Computed values

At the r²SCAN level, NaLi(N3)2 (P-4) shows a density of 1.76 g/cm³, an energy above competing phases of 74 meV/atom and a cohesive energy of 4.02 eV/atom.

At the r²SCAN level, NaLi2Sb (Fm-3m) shows a theoretical least direct gap of 2.41 eV.